Computed values

formula & symmetry & functional & mean Bader basin volume (Li) [Å³] & mean Bader basin volume (Pd) [Å³] & mean Bader basin volume (Ir) [Å³] & mean Bader basin volume (O) [Å³] \\
\hline
Li4PdIrO6 & C2 & r2SCAN & 3.0 & 10.8 & 11.9 & 12.5 \\